NiMnO2 (R-3m), start: HSE06 | DFT (HSE06) | bandgap of the HSE06 calculation used as input to G0W0 3.20 eV
V5Si3 (P63/mcm) | GGA-PBE | net magnetic moment μ 0.10 μB/atom
BBeLiO3 (#9) | r²SCAN | ρ 2.91 g cm⁻³ | decomposition energy (negative if stable) -3 meV/atom | energy of cohesion 6.05 eV atom⁻¹
In5Ni2Sn (#38) | r²SCAN | ρ 7.94 g cm⁻³ | decomposition energy (negative if stable) 51 meV/atom | energy of cohesion 3.17 eV atom⁻¹ | D(E_F) 0.38 per eV per atom